DFT results

CdAsSe₂Br in C2/m
functional: r2SCAN+rVV10
shear modulus: 14 GPa
Young's modulus: 37 GPa

Ca₁₅RuO₁₆ in Im-3m
functional: r2SCAN meta-GGA
shear modulus: 82 GPa
Young's modulus: 201 GPa

CoSbTe in P21/c
functional: r2SCAN meta-GGA
shear modulus: 71 GPa
Young's modulus: 173 GPa

SrCaBiTaO₆ in R3
functional: r2SCAN meta-GGA
shear modulus: 46 GPa
Young's modulus: 121 GPa

Mg4CrZn5Sn6As16 in P-4
functional: r2SCAN+rVV10
shear modulus: 17 GPa
Young's modulus: 47 GPa

Mg₂Be₆Te₃Se₅ in P1
functional: r2SCAN+rVV10
shear modulus: 35 GPa
Young's modulus: 89 GPa

NaScSnO₄ in Pmc2₁
functional: DFT-LDA
shear modulus: 70 GPa
Young's modulus: 177 GPa

AcAl₃Te₆ in P4/ncc
functional: r2SCAN+rVV10
shear modulus: 18 GPa
Young's modulus: 44 GPa

Rb₂CdSnS₄ in C2/c
functional: r2SCAN meta-GGA
shear modulus: 11 GPa
Young's modulus: 29 GPa

Sr6Mn2Fe2O13 in P4/mmm
functional: r2SCAN meta-GGA
shear modulus: 76 GPa
Young's modulus: 192 GPa

NiAu₆Zn in Fm-3m
functional: r2SCAN meta-GGA
shear modulus: 26 GPa
Young's modulus: 75 GPa

zinc phosphorus trisulfide (Zn₂P₂S₆) in P-1
functional: r2SCAN+rVV10
shear modulus: 14.1 GPa
Young's modulus: 34.9 GPa